PBEsol run on sudburyite (palladium monoantimonide) (P63/mmc), (10-10) surface finished: workfunction = 4.6 eV
r2SCAN+rVV10 run on rhombohedral ordered Hg0.2Cd0.8Te(11-26) surface (R3m) (remark: perhaps lowered by a distortion) finished: surface energy = 0.5 J m-2